Simulation summary

formula; symmetry; case; functional; remark; highest Γ-point phonon frequency [cm-1]
ordered In0.5Ga0.5N; R3m; -; PBE+D3(BJ); without LO-TO splitting; 632
ordered Hf0.5Zr0.5O2; P-4m2; P = 3 GPa; vdW-DF; without LO-TO splitting; 643